Simulation summary

ZnInGaO4 (indium gallium zinc oxide) (R3m, No. 160), N on the O site (N_O), ordered configuration, (3 Ga, 1 Zn) environment of the O site, charge-neutral with 1 unpaired spin, Nd = 1×10²⁰ cm⁻³, 300 K, single-mode RTA by r2SCAN + T-matrix and Boltzmann transport (remark: this method missed its lab check; leaves out scattering by the defect's spin or reorientation; the real, disordered material conducts heat much less well) → Λph at 50% cumulative κph 150 nm